First-principles data

compound & system & method & remark & C_Q (e²qQ/h) of ¹⁷O [MHz] \\
\hline
non-crystalline In-Ga oxide of metal composition In:Ga = 2:1 & O atom (bonded to 3 In and 1 Ga; 3.90 Å from the defect) at interstitial H (charge -1; as a hydroxyl; nearest metals In at 2.6 Å, In at 2.6 Å, In at 2.8 Å, In at 2.9 Å and In at 3.3 Å) & HSE06 on r2SCAN geometries & such values missed their lab check; a learned potential made the glass; metals trap two of the electrons, and in HSE06 such forms are almost never as stable as charge +1 & -1.03 \\